{"compound": "(001) rutile titanium dioxide surface", "space_group": "P4_2/mnm", "system": "5.8 Å film", "method": "LDA", "surface energy [J/m²]": 1.35, "lab value": "TiO2 (rutile, P42/mnm): mean surface energy = 2.2 J/m² (calorimetry)"}
{"compound": "(100) theta-alumina surface", "system": "17.4 Å film", "method": "PBE", "surface energy [J/m²]": 0.62, "lab value": "Al2O3 (phase not stated): mean surface energy = 0.905 J/m² (face)"}
{"compound": "Hf2ZrCN2", "space_group": "Imm2", "system": "(010) surface, 4.5 Å film", "method": "SevenNet-0 (machine-learned potential)", "surface energy [J/m²]": 1.30}
{"compound": "RuAl2N3", "space_group": "Pmmn", "system": "(010) surface, 8.3 Å film", "method": "LDA", "remark": "doubtful: it includes the strain energy of another functional's geometry", "surface energy [J/m²]": 1.59}
{"compound": "(10-11) Li2N2Sn surface", "space_group": "P-3m1", "system": "7.6 Å film", "method": "PW91", "surface energy [J/m²]": 0.82}
{"compound": "(001) B1 zirconium carbide surface", "system": "14.1 Å film", "method": "RPBE", "remark": "doubtful: it includes the strain energy of another functional's geometry", "surface energy [J/m²]": 1.38, "lab value": "ZrC (Fm-3m): mean surface energy = 0.9 J/m²"}
{"compound": "orthorhombic BaF2", "space_group": "Pnma", "system": "(001) surface, 16.0 Å film", "method": "PET-OMAD-S (machine-learned potential)", "surface energy [J/m²]": 0.44, "lab value": "BaF2 (phase not stated): surface energy = 0.28 J/m² (78 K)"}
{"compound": "(010) MoTa2W2 surface", "space_group": "Cm", "system": "4.5 Å film", "method": "r²SCAN+rVV10", "remark": "doubtful: it includes the strain energy of another functional's geometry", "surface energy [J/m²]": 3.36}
{"compound": "(001) monoclinic aluminum niobate surface", "system": "18.5 Å film", "method": "PBEsol", "surface energy [J/m²]": 0.84}
{"compound": "(010) C2TaW surface", "space_group": "C2/m", "system": "7.8 Å film", "method": "PET-MAD-S 1.6 (machine-learned potential)", "surface energy [J/m²]": 2.99}
{"compound": "(100) ordered Ga0.5Al0.5P surface", "space_group": "P-4m2", "system": "9.7 Å film", "method": "PBEsol", "remark": "doubtful: it includes the strain energy of another functional's geometry", "surface energy [J/m²]": 0.98}
{"compound": "Au2AgSn", "space_group": "Cmcm", "system": "(010) surface, 10.2 Å film", "method": "r²SCAN", "remark": "doubtful: it includes the strain energy of another functional's geometry", "surface energy [J/m²]": 0.44}
{"compound": "(100) Al6AsP3Sb2 surface", "space_group": "C2", "system": "18.4 Å film", "method": "PBEsol", "remark": "doubtful: it includes the strain energy of another functional's geometry", "surface energy [J/m²]": 0.72}
{"compound": "(100) BaCdFSb surface", "space_group": "P4/nmm", "system": "7.0 Å film", "method": "rev-vdW-DF2", "remark": "doubtful: it includes the strain energy of another functional's geometry", "surface energy [J/m²]": 0.64}
{"compound": "(100) tungsten phosphide surface", "space_group": "I4_1md", "system": "8.0 Å film", "method": "PBEsol", "surface energy [J/m²]": 2.58}
{"compound": "MoP", "space_group": "P-6m2", "system": "(11-20) surface, 8.0 Å film", "method": "PET-OMat-S (machine-learned potential)", "surface energy [J/m²]": 2.30}